First-principles data

| Compound | Symmetry | Method | Result |
|---|---|---|---|
| Pt6GaSn | P4/mmm | DFT (r2SCAN) | electrons per atom (filled shells, Pt 5d) 9.0; band centre from the Fermi level (filled shells, Pt 5d) -3.42 eV; electrons per atom (filled shells, Ga 4s) 1.3; band centre from the Fermi level (filled shells, Ga 4s) -6.83 eV; electrons per atom (filled shells, Ga 4p) 2.1; band centre from the Fermi level (filled shells, Ga 4p) -5.01 eV |
| Rb2NbOF5 | I4mm, No. 107 | DFT (r2SCAN) | electrons per atom (filled shells, Rb 4p) 6.0; band centre from the valence band top (filled shells, Rb 4p) -7.44 eV; electrons per atom (filled shells, Nb 4d) 2.4; band centre from the valence band top (filled shells, Nb 4d) -3.06 eV; electrons per atom (filled shells, O 2p) 4.8; band centre from the valence band top (filled shells, O 2p) -0.39 eV |
| C8H24AuIP2 | Cmcm, No. 63 | r2SCAN+rVV10 | electrons per atom (filled shells, I 5p) 5.7; band centre from the valence band top (filled shells, I 5p) -0.11 eV |
| Ca4BiSbS | I4mm, No. 107 | r2SCAN+rVV10 | electrons per atom (filled shells, Bi 6s) 1.8; band centre from the valence band top (filled shells, Bi 6s) -9.97 eV; electrons per atom (filled shells, Bi 6p) 4.9; band centre from the valence band top (filled shells, Bi 6p) -1.36 eV; electrons per atom (filled shells, Sb 5s) 1.8; band centre from the valence band top (filled shells, Sb 5s) -8.42 eV |
| strontium vanadium oxide (SrV3O7) | Pnma, No. 62 | r2SCAN+U | electrons per atom (filled shells, V 3d) 3.0; band centre from the valence band top (filled shells, V 3d) -3.53 eV; electrons per atom (filled shells, O 2p) 4.9; band centre from the valence band top (filled shells, O 2p) -4.01 eV |
| yttrium magnesium titanium sulfide (Y3Mg2TiS8) | R-3m, No. 166 | DFT (r2SCAN) | electrons per atom (filled shells, Y 4d) 1.7; electrons per atom (filled shells, Ti 3d) 2.5; band centre from the valence band top (filled shells, Ti 3d) -2.38 eV; electrons per atom (filled shells, S 3p) 5.0; band centre from the valence band top (filled shells, S 3p) -3.13 eV |
| SnP2O6 | Cc | DFT (r2SCAN) | electrons per atom (filled shells, Sn 5s) 1.8; band centre from the valence band top (filled shells, Sn 5s) -2.98 eV; electrons per atom (filled shells, Sn 5p) 1.0; band centre from the valence band top (filled shells, Sn 5p) -3.77 eV; electrons per atom (filled shells, P 3p) 1.1; band centre from the valence band top (filled shells, P 3p) -6.54 eV |
| C16H13ClN2O3 | Cc, No. 9 | r2SCAN+rVV10 | electrons per atom (filled shells, C 2p) 2.7; band centre from the valence band top (filled shells, C 2p) -4.98 eV; electrons per atom (filled shells, H 1s) 0.6; band centre from the valence band top (filled shells, H 1s) -6.33 eV; electrons per atom (filled shells, O 2p) 4.6; band centre from the valence band top (filled shells, O 2p) -4.31 eV |
| YPdPt | Cmcm | DFT (r2SCAN) | electrons per atom (filled shells, Y 4d) 1.9; band centre from the Fermi level (filled shells, Y 4d) -2.96 eV; electrons per atom (filled shells, Pd 4d) 9.3; band centre from the Fermi level (filled shells, Pd 4d) -3.34 eV; electrons per atom (filled shells, Pt 5d) 9.0; band centre from the Fermi level (filled shells, Pt 5d) -3.09 eV |
| Ag3Rh(PO4)2 | C2/m, No. 12 | DFT (r2SCAN) | electrons per atom (filled shells, O 2p) 5.0; band centre from the valence band top (filled shells, O 2p) -4.61 eV |
| SrLaAg2 intermetallic | P4/mmm, No. 123 | DFT (r2SCAN) | electrons per atom (filled shells, La 5d) 2.5; band centre from the Fermi level (filled shells, La 5d) -1.71 eV; electrons per atom (filled shells, La 4f) 0.1; band centre from the Fermi level (filled shells, La 4f) -1.75 eV; electrons per atom (filled shells, Ag 4d) 9.8; band centre from the Fermi level (filled shells, Ag 4d) -5.00 eV |
| magnesium aluminum fluoride (MgAlF5) | P212121, No. 19 | DFT (r2SCAN) | electrons per atom (filled shells, Al 3p) 0.5; band centre from the valence band top (filled shells, Al 3p) -3.24 eV; electrons per atom (filled shells, F 2p) 5.7; band centre from the valence band top (filled shells, F 2p) -1.86 eV |
| TlNpH2Br8 | P-1, No. 2 | r2SCAN+rVV10 | electrons per atom (filled shells, Tl 6s) 2.0; band centre from the valence band top (filled shells, Tl 6s) -3.24 eV; electrons per atom (filled shells, Tl 6p) 0.8; electrons per atom (filled shells, Np 6d) 2.4; electrons per atom (filled shells, Np 5f) 3.8; band centre from the valence band top (filled shells, Np 5f) -0.97 eV |
| Ca2InRuO6 | P21/c | DFT (r2SCAN) | electrons per atom (filled shells, In 5s) 0.5; band centre from the valence band top (filled shells, In 5s) -5.98 eV; electrons per atom (filled shells, In 5p) 0.7; band centre from the valence band top (filled shells, In 5p) -4.07 eV; electrons per atom (filled shells, Ru 4d) 5.5; band centre from the valence band top (filled shells, Ru 4d) -4.18 eV |
| C13H9ClCu2N4 | P-1, No. 2 | r2SCAN+rVV10 | electrons per atom (filled shells, H 1s) 0.6; band centre from the valence band top (filled shells, H 1s) -7.00 eV; electrons per atom (filled shells, Cl 3p) 5.7; band centre from the valence band top (filled shells, Cl 3p) -3.23 eV |
| Sn3Sb2Se6 | P-3, No. 147 | r2SCAN+rVV10 | electrons per atom (filled shells, Se 4p) 4.5; band centre from the Fermi level (filled shells, Se 4p) -3.79 eV |
| Ac2O2(CN2) | P-3m1, No. 164 | DFT (r2SCAN) | electrons per atom (filled shells, Ac 6d) 1.1; band centre from the valence band top (filled shells, Ac 6d) -2.18 eV; electrons per atom (filled shells, Ac 5f) 0.4; band centre from the valence band top (filled shells, Ac 5f) -1.64 eV; electrons per atom (filled shells, C 2p) 1.9; band centre from the valence band top (filled shells, C 2p) -4.38 eV |
| La3Au8In3 intermetallic | Immm, No. 71 | DFT (r2SCAN) | electrons per atom (filled shells, In 5s) 1.2; band centre from the Fermi level (filled shells, In 5s) -5.87 eV; electrons per atom (filled shells, In 5p) 2.3; band centre from the Fermi level (filled shells, In 5p) -3.40 eV |
| Pt5ZnBi intermetallic | P4/mmm, No. 123 | DFT (r2SCAN) | electrons per atom (filled shells, Pt 5d) 9.1; band centre from the Fermi level (filled shells, Pt 5d) -3.14 eV; electrons per atom (filled shells, Zn 3d) 10; band centre from the Fermi level (filled shells, Zn 3d) -7.15 eV; electrons per atom (filled shells, Bi 6s) 1.7; band centre from the Fermi level (filled shells, Bi 6s) -11.57 eV |
| palladium tin telluride (Pd2SnTe) | P-6m2, No. 187 | DFT (r2SCAN) | electrons per atom (filled shells, Pd 4d) 9.3; band centre from the Fermi level (filled shells, Pd 4d) -3.35 eV; electrons per atom (filled shells, Sn 5s) 1.5; band centre from the Fermi level (filled shells, Sn 5s) -7.63 eV; electrons per atom (filled shells, Sn 5p) 2.4; band centre from the Fermi level (filled shells, Sn 5p) -3.43 eV |
| tantalum cobalt boride (TaCo3B2) | Imma, No. 74 | DFT (r2SCAN) | electrons per atom (filled shells, Ta 5d) 3.9; band centre from the Fermi level (filled shells, Ta 5d) -3.14 eV; electrons per atom (filled shells, Co 3d) 7.8; band centre from the Fermi level (filled shells, Co 3d) -2.42 eV; electrons per atom (filled shells, B 2p) 2.7; band centre from the Fermi level (filled shells, B 2p) -4.78 eV |
| NiCr2GeO6 | R3, No. 146 | r2SCAN+U | electrons per atom (filled shells, Ge 4p) 0.9; band centre from the valence band top (filled shells, Ge 4p) -5.47 eV; electrons per atom (filled shells, O 2p) 5.0; band centre from the valence band top (filled shells, O 2p) -3.63 eV |
| barium platinum bismuth arsenide (BaPtBiAs) | Cmcm, No. 63 | r2SCAN+rVV10 | electrons per atom (filled shells, Ba 5p) 6.0; band centre from the Fermi level (filled shells, Ba 5p) -13.81 eV; electrons per atom (filled shells, Pt 5d) 9.0; band centre from the Fermi level (filled shells, Pt 5d) -3.61 eV; electrons per atom (filled shells, Bi 6s) 1.8; band centre from the Fermi level (filled shells, Bi 6s) -11.05 eV |
| V3WIr4 | Cmmm | DFT (r2SCAN) | electrons per atom (filled shells, V 3d) 3.8; band centre from the Fermi level (filled shells, V 3d) -2.21 eV; electrons per atom (filled shells, W 5d) 4.9; band centre from the Fermi level (filled shells, W 5d) -3.19 eV; electrons per atom (filled shells, Ir 5d) 7.9; band centre from the Fermi level (filled shells, Ir 5d) -3.62 eV |
| Mg7Ag2In intermetallic | P3m1, No. 156 | DFT (r2SCAN) | electrons per atom (filled shells, Ag 4d) 9.9; band centre from the Fermi level (filled shells, Ag 4d) -5.38 eV; electrons per atom (filled shells, In 5s) 1.7; band centre from the Fermi level (filled shells, In 5s) -5.92 eV; electrons per atom (filled shells, In 5p) 3.9; band centre from the Fermi level (filled shells, In 5p) -2.30 eV |
| HfZr2Ga9 intermetallic | P4/mmm, No. 123 | DFT (r2SCAN) | electrons per atom (filled shells, Ga 4p) 2.0; band centre from the Fermi level (filled shells, Ga 4p) -4.33 eV |
| Eu2BiVO6 | Cmc21 | DFT (r2SCAN) | electrons per atom (filled shells, Eu 5d) 0.9; band centre from the valence band top (filled shells, Eu 5d) -5.68 eV; electrons per atom (filled shells, Eu 4f) 6.8; band centre from the valence band top (filled shells, Eu 4f) -0.33 eV; electrons per atom (filled shells, Bi 6s) 1.7; band centre from the valence band top (filled shells, Bi 6s) -10.85 eV |
| SrCa7Mn6Fe2O24 | Amm2, No. 38 | r2SCAN+U | electrons per atom (filled shells, Mn 3d) 4.8; band centre from the Fermi level (filled shells, Mn 3d) -4.24 eV; electrons per atom (filled shells, Fe 3d) 5.6; band centre from the Fermi level (filled shells, Fe 3d) -5.91 eV; electrons per atom (filled shells, O 2p) 5.1; band centre from the Fermi level (filled shells, O 2p) -2.66 eV |
| bismuth molybdenum oxide (Bi2Mo3O12) | C2/c, No. 15 | DFT (r2SCAN) | electrons per atom (filled shells, O 2p) 4.8; band centre from the valence band top (filled shells, O 2p) -2.71 eV |
| bismuth magnesium tantalum oxide (BiMgTaO5) | Pbca, No. 61 | DFT (r2SCAN) | electrons per atom (filled shells, O 2p) 5.0; band centre from the valence band top (filled shells, O 2p) -2.44 eV |
| RbNa3(NO3)4 | R32, No. 155 | DFT (r2SCAN) | electrons per atom (filled shells, Rb 4p) 6.0; band centre from the valence band top (filled shells, Rb 4p) -8.58 eV; electrons per atom (filled shells, N 2p) 1.8; band centre from the valence band top (filled shells, N 2p) -7.82 eV; electrons per atom (filled shells, O 2p) 4.5; band centre from the valence band top (filled shells, O 2p) -3.17 eV |
| LaMg3 | P63/mmc | DFT (r2SCAN) | electrons per atom (filled shells, La 5d) 3.3; band centre from the Fermi level (filled shells, La 5d) -0.98 eV; electrons per atom (filled shells, La 4f) 0.1; band centre from the Fermi level (filled shells, La 4f) -0.61 eV |